First-principles data

compound  case  functional  remark  electric quadrupole coupling constant C_Q of the O-17 nucleus [MHz]
amorphous InGaZnO4 with a low mass density of 5.24 g cm⁻³  O atom (bonded to 2 Ga and 1 Zn; 2.74 Å from the defect) at interstitial H (charge -1; as H on metal; nearest metals Zn at 1.7 Å, Zn at 1.8 Å, Zn at 2.9 Å, In at 3.0 Å and Ga at 3.6 Å)  LAK on r²SCAN geometries  such values missed their lab check; a learned potential made the glass; usually not the lowest form at this charge; includes a lasting rearrangement of the glass  5.31